ZrTi<sub>2</sub>NiIr<sub>2</sub>Al<sub>3</sub> (Amm2) by r²SCAN → colour CIELAB (L*) 78, colour CIELAB (a*) 3, colour CIELAB (b*) 1, colour CIELAB (C*) 3
Ce2Si7 (Cmmm) by r²SCAN → permittivity at 633 nm (ε1) -6.3, permittivity at 633 nm (ε2) 38
RaTiSi2O7 (P-1) by r²SCAN → electrons per atom (filled shells, Ti 3d) 2.1, band centre from the valence band top (filled shells, Ti 3d) -2.41 eV, electrons per atom (filled shells, Si 3p) 0.9, band centre from the valence band top (filled shells, Si 3p) -4.60 eV, electrons per atom (filled shells, O 2p) 5.1, band centre from the valence band top (filled shells, O 2p) -2.39 eV
Ba<sub>2</sub>Zr<sub>6</sub>PCl<sub>17</sub> (I4/m) by r2SCAN+rVV10 → electrons per atom (filled shells, Ba 5p) 5.8, band centre from the valence band top (filled shells, Ba 5p) -15.09 eV, electrons per atom (filled shells, Zr 4d) 2.7, band centre from the valence band top (filled shells, Zr 4d) -4.46 eV, electrons per atom (filled shells, P 3p) 3.4, band centre from the valence band top (filled shells, P 3p) -5.62 eV
KSrP (Pnma) by r2SCAN+rVV10 → formation energy -0.93 eV/atom
Dy<sub>2</sub>Cu(SO<sub>4</sub>)<sub>2</sub>(TeO<sub>3</sub>)<sub>2</sub> (P-1) by r2SCAN+U → sizes of spin moments without 4f moments (with spin-orbit coupling, Cu) 0.75 μB
CsKMnBr<sub>4</sub> (P2<sub>1</sub>/m) by r2SCAN+U+rVV10 → hole mass (along b) 0.50 m_e, hole mass (along a) 30 m_e
CaAg<sub>2</sub>Ga<sub>4</sub> (C2/m) by r²SCAN → volume 19.1 Å³/atom
Ti<sub>12</sub>CuGa<sub>3</sub> (P4/mmm) by r²SCAN → mean Bader charge (Ti) 0.58 e, mean Bader charge (Cu) -1.80 e, mean Bader charge (Ga) -1.71 e
Pd<sub>3</sub>Ag (Cmmm) by r²SCAN → unscreened plasma energy of free electrons 6.23 eV, least unscreened plasma energy over polarisations 5.87 eV, lowest plasmon 7.35 eV, plasmonic quality −ε1/ε2 at 633 nm 0.68, sunlight absorbed by an opaque piece 29 %, daylight through a 10 nm film 27 %
K<sub>3</sub>PdHS<sub>2</sub>O<sub>6</sub>Cl<sub>2</sub> (Cmc2<sub>1</sub>) by r²SCAN → formation energy -1.60 eV/atom
C<sub>8</sub>H<sub>4</sub>Br<sub>2</sub>O<sub>2</sub> (C2/c) by r2SCAN+rVV10 → elastic constant (C46) -0.8 GPa
Hf<sub>3</sub>NiAl<sub>3</sub>Si<sub>2</sub> (P-62m) by r²SCAN → formation energy -0.67 eV/atom
Y<sub>6</sub>Cu<sub>2</sub>Al (Immm) by r²SCAN → mean Bader basin volume (Y) 22.4 Å³, mean Bader basin volume (Cu) 28.9 Å³, mean Bader basin volume (Al) 42.5 Å³
Sc<sub>6</sub>RhO<sub>12</sub> (R-3) by r²SCAN → energy above hull 68 meV/atom, cohesive energy 6.48 eV/atom, density 4.39 g/cm³
ScHfZn<sub>4</sub> (Pmmm) by r²SCAN → reflectance (450 nm) 42 %, reflectance (550 nm) 47 %, reflectance (633 nm) 55 %, reflectance (650 nm) 55 %
SrAg<sub>2</sub>InSe<sub>4</sub> (I-42m) by r2SCAN+rVV10 → mean Bader basin volume (Ag) 22.3 Å³, mean Bader basin volume (Sr) 19.6 Å³, mean Bader basin volume (In) 19.0 Å³, mean Bader basin volume (Se) 30.3 Å³
PaNbVO6 (P-31c) by r2SCAN+U → formation energy -3.14 eV/atom
RbAuPaTe<sub>3</sub> (Cmcm) by r2SCAN+rVV10 → mean Bader charge (Rb) 0.79 e, mean Bader charge (Au) -0.41 e, mean Bader charge (Pa) 1.91 e, mean Bader charge (Te) -0.76 e
In2TiF8 (C2/m) by r2SCAN+U+rVV10 → formation energy -2.92 eV/atom
La<sub>8</sub>Fe<sub>2</sub>Co (P-1) by r²SCAN → electrons per atom (filled shells, La 5d) 2.3, band centre from the Fermi level (filled shells, La 5d) -1.40 eV, electrons per atom (filled shells, La 4f) 0.2, band centre from the Fermi level (filled shells, La 4f) -1.36 eV, electrons per atom (filled shells, Fe 3d) 7.0, band centre from the Fermi level (filled shells, Fe 3d) -1.58 eV
YIr<sub>2</sub>O<sub>6</sub> (P-31m) by r²SCAN → distance to the next valence band of its spin 0.01 eV
Sr<sub>6</sub>YCr(BO<sub>3</sub>)<sub>6</sub> (R-3) by r2SCAN+SOC → orbital moments (spins along c, Cr) -0.026 μB, orbital moments (spins along a, Cr) -0.025 μB
GdNi<sub>2</sub>Sn<sub>2</sub> (P4/nmm) by r²SCAN → density 8.83 g/cm³
CdSnBrCl3 (Cmcm) by r2SCAN+rVV10 → calculated least direct gap 2.71 eV, calculated band gap with spin-orbit coupling 2.62 eV
diiron silicide (Fe<sub>2</sub>Si) (P-3m1) by r²SCAN → largest spin moment within a sphere 2.83 μB
Rb4Nb2Si8O23 (P-1) by r²SCAN → electrons per atom (filled shells, Rb 4p) 6.0, band centre from the valence band top (filled shells, Rb 4p) -8.47 eV, electrons per atom (filled shells, Nb 4d) 2.5, band centre from the valence band top (filled shells, Nb 4d) -3.12 eV, electrons per atom (filled shells, Si 3p) 0.9, band centre from the valence band top (filled shells, Si 3p) -4.71 eV
YZnAlGe<sub>2</sub> (P3m1) by r²SCAN → mean Bader charge (Y) 1.72 e, mean Bader charge (Zn) 0.23 e, mean Bader charge (Al) 1.79 e, mean Bader charge (Ge) -1.87 e
Ba<sub>2</sub>Mg<sub>4</sub>Sn<sub>3</sub>Bi (P-4m2) by r²SCAN → absorption of a small sphere in water (400 to 700 nm) 11 μm²/μm³, absorption of a small sphere in water (700 to 1350 nm) 7.8 μm²/μm³
Cs<sub>2</sub>PaOI<sub>5</sub> (I4mm) by r2SCAN+rVV10 → electrons per atom (filled shells, O 2p) 4.3, band centre from the valence band top (filled shells, O 2p) -3.12 eV, electrons per atom (filled shells, I 5p) 5.3, band centre from the valence band top (filled shells, I 5p) -1.30 eV
Fe<sub>12</sub>NiGe<sub>3</sub> (Pm-3m) by r²SCAN → permittivity at 633 nm (ε1) 2.3, permittivity at 633 nm (ε2) 22
HfNi<sub>4</sub>Ga (F-43m) by r²SCAN → interband ε2 (0.5 eV) 108, interband ε2 (0.75 eV) 53, interband ε2 (1 eV) 38, interband ε2 (1.25 eV) 35, interband ε2 (1.5 eV) 23, interband ε2 (2 eV) 20